1. diplatinum silicide (Pt2Si) [P31m], platinum-site gold (11-fold site), 1 in 18: HSE06 hybrid DFT ΔE_sub 0.82 eV